DFT results

Task: estimate the r2SCAN+rVV10//rev-vdW-DF2 result for the reaction Ir(EtCp)(chd)* → Ir(chd)* + (EtCp)* on Ir(211) precovered with 1.6 (EtCp) per nm² (1.82 nm² cell, chd: 1,3-cyclohexadiene) (remark: the same calculation in rev-vdW-DF2 missed its lab check on clean surfaces' barriers; an adsorbate's ring lies on the surface, and has nearly left its metal; the barrier may be far too high, as the path may not begin at the reactant's lowest pose).
Answer: activation barrier from the adsorbed reactant 0.81 eV

Task: estimate the r2SCAN+rVV10//rev-vdW-DF2 result for the reaction Ti(NH3)CpCl* → TiCpCl* + NH3* on N/Ti-terminated TiN(100) (remark: the same calculation in rev-vdW-DF2 missed its lab check).
Answer: activation barrier from the adsorbed reactant 0.07 eV

Q: What does RPBE//rev-vdW-DF2 give for the reaction SiH2I2* → SiHI2* + H* on Si-terminated Mo3Si(110) precovered with 3.7 N(CH3)2 per nm² (1.35 nm² cell) (remark: the layer rearranges into a higher form than its reference, and a lower one may exist; the search may have missed a lower arrangement of the layer; the reactant is unbound in this method, so this means little)?
A: The activation barrier from the adsorbed reactant is 0.35 eV.

Q: What does r2SCAN+rVV10//rev-vdW-DF2 give for AlH₃(N(CH₃)₃)(a) → AlH₂(N(CH₃)₃)(a) + H(a) over Mo (110) at an Al precoverage of 14.3 per nm² (simulation cell of 1.12 nm² in the surface plane) (remark: the same calculation in rev-vdW-DF2 missed its lab check on clean surfaces' barriers)?
A: The activation barrier from the adsorbed reactant is 0.51 eV, the energy of the transition state relative to the gas-phase reactant is -1.63 eV and the energy of the transition state less that on the clean surface, both relative to the gas is 2.26 eV.

Q: What does RPBE//rev-vdW-DF2 give for the reaction Al(acac)(CH3)* → Al(acac)* + CH3* on Al/Cu-terminated θ-CuAl2(101) (acac: acetylacetonate)?
A: The activation barrier from the adsorbed reactant is 0.87 eV.

Q: What does RPBE//rev-vdW-DF2 give for Si₂H₆ decomposition (Si₂H₆* → 2 SiH₃*) on Co/Si-terminated CoSi(100) predosed with 4.3 PF₃ per nm² (simulation cell of 1.17 nm² in the surface plane) (remark: the barrier may be too high, as the path starts above the reactants' lowest state; a lower path, on which other bonds change too, may exist)?
A: The activation barrier from the adsorbed reactant is 2.53 eV, the reverse activation barrier from the separately adsorbed products is 2.74 eV, the energy of the transition state relative to the gas-phase reactant is 2.56 eV and the energy of the transition state less that on the clean surface, both relative to the gas is 3.28 eV.

Q: What does optB88-vdW//rev-vdW-DF2 give for cyclo[C(CH₃)(NCH₃)N(CH₃)Si]* → SiC(CH₃)(NCH₃)₂* on Ni(111) (remark: the same calculation in rev-vdW-DF2 missed its lab check; a bond is so stretched that an adsorbate may be little more than its pieces; probably too high; only an estimate, as no saddle converged; further bonds break past the saddle)?
A: The activation barrier from the adsorbed reactant is 1.19 eV.

Q: What does optB88-vdW//rev-vdW-DF2 give for the reaction Rh(EtCp)(cod)* → Rh(cyclo[CCH2CH2CHCHCH2CH2CH])(EtCp)* + H* on Rh(211) (cod: 1,5-cyclooctadiene) (remark: the same calculation in rev-vdW-DF2 missed its lab check; an adsorbate's ring lies on the surface, and has nearly left its metal)?
A: The activation barrier from the adsorbed reactant is 0.55 eV.

Task: estimate the r2SCAN+rVV10//rev-vdW-DF2 result for N(CH₃)₂* → CH₃NCH₂* + H* (MnP-type RhSi(011), b < a < c, Si-terminated, precovered with 12.6 Si nm⁻²) (simulation cell of 1.58 nm² in the surface plane) (remark: the same calculation in rev-vdW-DF2 missed its lab check on clean surfaces' barriers; the surface itself rearranges; the search may have missed a lower arrangement of the layer; the barrier may be too low, as DFT didn't follow the whole path).
Answer: activation barrier from the adsorbed reactant 1.19 eV, reverse activation barrier from the separately adsorbed products 1.58 eV and energy of the transition state less that on the clean surface, both relative to the gas 0.37 eV

Q: What does r2SCAN+rVV10//rev-vdW-DF2 give for the H-transfer step from adsorbed CHNH₂ to the Pt(111) surface, CHNH₂* → CNH₂* + H* (remark: the same calculation in rev-vdW-DF2 missed its lab check)?
A: The activation barrier from the adsorbed reactant is 0.77 eV.

Q: What does optB88-vdW//rev-vdW-DF2 give for the reaction Ni(CO)4* → Ni(CO)3* + CO* on Si-terminated NiSi2(111) precovered with 5.2 CH3 per nm² (1.15 nm² cell) (remark: the same calculation in rev-vdW-DF2 missed its lab check on clean surfaces' barriers)?
A: The activation barrier from the adsorbed reactant is 0.68 eV.

Q: What does RPBE//rev-vdW-DF2 give for the reaction SiH2Cl2* → SiHCl2* + H* on Si-terminated TaSi2(10-12) precovered with 11.8 Si per nm² (1.53 nm² cell) (remark: the reactant is unbound in this method, so this means little)?
A: The activation barrier from the adsorbed reactant is 0.84 eV.

Task: estimate the r2SCAN+rVV10//rev-vdW-DF2 result for the reaction HfCpNCl* → HfCpCl* + N* on Hf/N-terminated HfN(100) (remark: the same calculation in rev-vdW-DF2 missed its lab check).
Answer: activation barrier from the adsorbed reactant 2.68 eV

Q: What does rev-vdW-DF2 give for the surface reaction CCHCC* → CCHC* + C* on HfSi(210) terminated by silicon (axes b < c < a) (remark: this method missed its lab check)?
A: The activation barrier from the adsorbed reactant is 1.27 eV.

Q: What does r2SCAN+rVV10//rev-vdW-DF2 give for the reaction Ru(C6H6)(chd)* → Ru(cyclo[CCHCHCHCHCH])(chd)* + H* on Ru(10-15) precovered with 5.9 CO per nm² (1.69 nm² cell, chd: 1,3-cyclohexadiene) (remark: the same calculation in rev-vdW-DF2 missed its lab check on clean surfaces' barriers; an adsorbate's ring lies on the surface, and has nearly left its metal)?
A: The activation barrier from the adsorbed reactant is 0.67 eV.

Q: What does RPBE//rev-vdW-DF2 give for the reaction Sc(N(CH3)2)3* → Sc(N(CH3)2)2* + N(CH3)2* on Al/Sc-terminated Al3Sc(111) precovered with 3.4 CH3CH(CH2)CH3 per nm² (simulation cell of 2.03 nm² in the surface plane) (remark: the saddle has no imaginary mode on a rigid slab; the reactant is unbound in this method, so this means little)?
A: The activation barrier from the adsorbed reactant is 4.11 eV.